Calculated properties

Task: estimate the PBE+D3 result for Li₂O [Fm-3m, cubic].
Answer: lowest Γ-point phonon frequency excluding acoustic modes (imaginary reported as negative) 466.3 cm⁻¹

Q: What does DFT-LDA give for stannite CuZn₂InSe₄?
A: The lowest Γ-point phonon frequency excluding acoustic modes (imaginary reported as negative) is 62.64 cm⁻¹.